Simulation summary

Q: What does r2SCAN molecular dynamics give for the recoil ejection of SiHO2 from the surface of 2×1 reconstructed Si0.5Ge0.5(100) surface, each dimer atom bearing one H, with O added at a density of 6.5 per square nanometre (kick along the outward normal to the group SiHO2 as a whole with ligands that it shared with its neighbours, which has 1 Si-O, 1 O-Ge and 1 O-Si bonds to the surface and whose Si lies 1.21 Å below the highest atom, 1.22 nm² cell at 0 K, one trajectory after a recoil of 16.16 eV)?
A: The force pulling the SiHO2 back (at 85.15 fs) is 0.58 eV/Å and the force pulling the SiHO2 back (at 104.65 fs) is 0.21 eV/Å.